DFT results

crystal  symmetry  system  functional  largest shift of a host atom [Å]
Ra2AsI  R-3m  neutral I interstitial, 28-atom cell  DFT-r2SCAN  0.657
tetragonal Cs2MgH4  I4/mmm  neutral O interstitial (O_i), calculated in a cell of 63 atoms  DFT-r2SCAN  0.993
Zr2N2O  I4/mmm  neutral Zr interstitial, 25-atom cell  DFT-r2SCAN  0.604
Ba3Ge4  Cmmm  neutral Ge vacancy (site 1 of 4), 28-atom cell  DFT-PBEsol  0.194
monoclinic Pb4SnS5  C2/m  neutral Cu interstitial (Cu_i), calculated in a cell of 30 atoms  r2SCAN+rVV10  0.334
orthorhombic K2PdS2  Cmc2_1  neutral Pd self-interstitial (Pd_i), calculated in a cell of 30 atoms  DFT-HSE06  0.264
orthorhombic MgB2C2  Pnnm  neutral C self-interstitial (C_i), calculated in a cell of 60 atoms  DFT-HSE06  0.736
monoclinic Si5C  P2/m  neutral He interstitial (He_i), calculated in a cell of 24 atoms  DFT-r2SCAN  0.086
trigonal Na2RuF6  P-31m  neutral F-site vacancy (V_F), calculated in a cell of 27 atoms  DFT-r2SCAN  0.252
orthorhombic HgZnSTe  I2_12_12_1  neutral Zn-site vacancy (V_Zn), calculated in a cell of 32 atoms  DFT-HSE06  0.650
tetragonal YBiO2I2  P4mm  neutral Bi self-interstitial (Bi_i), calculated in a cell of 24 atoms  r2SCAN+D3(BJ)  2.313
tetragonal Sc3Ru2Au  P4/mmm  neutral C interstitial (C_i), calculated in a cell of 24 atoms  DFT-r2SCAN  0.191